PtCu6 [R-3m], neutral Pt vacancy, 28-atom cell, Cu-rich
functional: GGA-PBEsol
formation energy E_f: 1.16 eV

PtRhLa2P2 [P3m1], neutral vacant lanthanum site, 54-atom supercell, referenced to the pure elements
functional: GGA-PBEsol
formation energy E_f: 5.00 eV

MgGeP2O8 [C2/m], neutral magnesium-on-germanium antisite defect, 48-atom supercell, referenced to the pure elements
functional: HSE06 hybrid DFT
remark: doubtful: it includes the strain energy of another functional's geometry
formation energy E_f: 1.52 eV

Ti4C3Bi [R-3m], neutral Bi vacancy, 32-atom cell, from the pure elements
functional: GGA-PBEsol
formation energy E_f: 0.23 eV

ordered Cd0.2Zn0.8Te [Cm], neutral tellurium self-interstitial, 30-atom supercell, referenced to the pure elements
functional: PET-OMat-S (machine-learned potential)
formation energy E_f: 2.11 eV

NaRb5O2Te [P4/mmm], neutral tellurium-on-sodium antisite defect, 36-atom supercell, referenced to the pure elements
functional: HSE06 hybrid DFT
remark: doubtful: it includes the strain energy of another functional's geometry
formation energy E_f: -0.52 eV

BiGaZn [F-43m], neutral vacant zinc site, 24-atom supercell, referenced to the pure elements
functional: r2SCAN meta-GGA
remark: doubtful
formation energy E_f: 0.00 eV

keutschite (Cu2AgAsS4), neutral interstitial hydrogen, 40-atom supercell, referenced to the pure elements
functional: r2SCAN meta-GGA
formation energy E_f: 0.91 eV

In6P2As3Sb [P3m1], neutral vacant indium site (site 4 of 6), 36-atom supercell, referenced to the pure elements
functional: HSE06 hybrid DFT
remark: doubtful: it includes the strain energy of another functional's geometry
formation energy E_f: -0.10 eV

ordered AlP0.2Sb0.8 [Imm2], neutral antimony-on-aluminum antisite defect (next to 2 P and 2 Sb), 70-atom supercell, referenced to the pure elements
functional: PET-MAD-S 1.6 (machine-learned potential)
formation energy E_f: 1.52 eV

In6Au4Ba [P-6m2], neutral vacant gold site (8-fold site), 33-atom supercell, referenced to the pure elements
functional: GGA-PBEsol
remark: doubtful
formation energy E_f: 0.96 eV

Ga5CuTe8 [C2], neutral vacant gallium site (site 3 of 4), 42-atom supercell, referenced to the pure elements
functional: optB88-vdW
remark: doubtful: it includes the strain energy of another functional's geometry
formation energy E_f: 1.53 eV

Zn3HgCd2Se6 [P3m1], neutral zinc self-interstitial, 36-atom supercell, referenced to the pure elements
functional: DFT-LDA
remark: doubtful: it includes the strain energy of another functional's geometry
formation energy E_f: 1.57 eV

GaBa2AsO [P-1], neutral vacant arsenic site, 30-atom supercell, referenced to the pure elements
functional: PET-OMat-S (machine-learned potential)
formation energy E_f: 2.72 eV

Sc2Se [P-3m1], neutral Sc vacancy, 27-atom cell, Se-rich
functional: GGA-PBEsol
formation energy E_f: 0.36 eV

Al4NiIr2Ru [P4mm], neutral ruthenium-on-iridium antisite defect (14-fold site), 32-atom supercell, referenced to the pure elements
functional: optB88-vdW
remark: doubtful: it includes the strain energy of another functional's geometry
formation energy E_f: 0.19 eV

Pt9Ti2Ge [P4/mmm], neutral titanium-on-platinum antisite defect (site 2 of 4), 24-atom supercell, referenced to the pure elements
functional: MACE-MPA-0 (machine-learned potential)
formation energy E_f: -0.07 eV

TiNb2As [P1], neutral Nb vacancy (14-fold site), 32-atom cell, from the pure elements
functional: HSE06 hybrid DFT
remark: doubtful: it includes the strain energy of another functional's geometry
formation energy E_f: 3.46 eV

Al3Zr2Hf2 [Cmmm], neutral vacant hafnium site, 28-atom supercell, referenced to the pure elements
functional: GGA-PBEsol
formation energy E_f: 2.37 eV

Al3CuNiPdY3 [P3], neutral nickel self-interstitial, 27-atom supercell, referenced to the pure elements
functional: GGA-PBEsol
formation energy E_f: 1.03 eV

AlGaInN3 [P3m1], neutral vacant aluminum site, 24-atom supercell, referenced to the pure elements
functional: DFT-LDA
remark: doubtful: it includes the strain energy of another functional's geometry
formation energy E_f: 8.97 eV

In5AlN5As [P1], neutral In vacancy (site 3 of 5), 24-atom cell, from the pure elements
functional: HSE06 hybrid DFT
remark: doubtful: it includes the strain energy of another functional's geometry
formation energy E_f: 5.61 eV

ordered Ba0.75Sr0.25Au [Im-3m], neutral vacant barium site, 32-atom supercell, referenced to the pure elements
functional: r2SCAN meta-GGA
formation energy E_f: 1.64 eV

Cu4RhNb [F-43m], neutral vacant copper site, 24-atom supercell, referenced to the pure elements
functional: AM05
remark: doubtful: it includes the strain energy of another functional's geometry
formation energy E_f: 1.14 eV

ordered Ta0.125Nb0.875As0.125P0.875 [P2], neutral arsenic-on-phosphorus antisite defect (site 3 of 5), 32-atom supercell, referenced to the pure elements
functional: r2SCAN meta-GGA
formation energy E_f: 0.72 eV

SnAlTi4C2 [P-6m2], neutral titanium-on-tin antisite defect, 32-atom supercell, referenced to the pure elements
functional: rev-vdW-DF2
remark: doubtful: it includes the strain energy of another functional's geometry
formation energy E_f: 0.94 eV

Al2Cu4TiSc [Fddd], neutral titanium-on-aluminum antisite defect, 32-atom supercell, referenced to the pure elements
functional: GGA-PBEsol
formation energy E_f: 1.80 eV

Al6GaAg2 [C2/m], neutral interstitial nitrogen, 27-atom supercell, referenced to the pure elements
functional: GAM
remark: doubtful: it includes the strain energy of another functional's geometry
formation energy E_f: 1.72 eV

ordered Mg0.5Zn1.5LaAl2 [P-4m2], neutral magnesium-on-lanthanum antisite defect, 30-atom supercell, referenced to the pure elements
functional: GGA-PBEsol
formation energy E_f: 2.72 eV

Zn3BeSeTe3 [Cm], neutral vacant selenium site, 32-atom supercell, referenced to the pure elements
functional: PET-OMat-S (machine-learned potential)
formation energy E_f: 3.32 eV

Rh3IrY2Ge4 [P-4m2], neutral vacant yttrium site, 30-atom supercell, referenced to the pure elements
functional: HSE06 hybrid DFT
remark: doubtful: it includes the strain energy of another functional's geometry
formation energy E_f: 4.27 eV

ZrSSe [Pmn2_1], neutral vacant selenium site (site 2 of 2), 24-atom supercell, referenced to the pure elements
functional: SOGGA
remark: doubtful: it includes the strain energy of another functional's geometry
formation energy E_f: 3.28 eV